DFT results

## bare a-InGaZnO$_4$, In atom (bonded to 3 C, and to O of the surface) of intact adsorbed InEt3, 0.86 nm⁻² coverage
PBEsol ΔSCF on r²SCAN+rVV10 geometries results
remark: not checked against measurements; one small patch, and a learned potential made the glass; at best metastable, as a reacted form is lower
core-level In 3d5/2 binding-energy shift (relative to In bonded to 3 C in gaseous InEt3): -0.65 eV